| Formula | Space group | Functional | Remark | Result |
|---|---|---|---|---|
| CaRuNiO6 | P312 | DFT-PBEsol | - | frequency of the lowest Γ-point optical mode (negative values denote imaginary frequencies) 148.9 cm^-1 |
| La2YGa | P4/mmm | hybrid DFT (HSE06) | - | frequency of the lowest Γ-point optical mode (negative values denote imaginary frequencies) -42.80 cm^-1 |
| GaAuCs₂H₆ | Cm | PET-OMat-S (machine-learned potential) | doubtful: it relaxed to a cell whose proportions differ from the given one's by over 8% | frequency of the lowest Γ-point optical mode (negative values denote imaginary frequencies) 29.70 cm^-1 |
| ZnPt₇ | Fm3̄m | DFT-PBEsol | - | frequency of the lowest Γ-point optical mode (negative values denote imaginary frequencies) 74.90 cm^-1; λ_e-ph 0.405; electronic mean free path at T = 300 K 6.733 nm |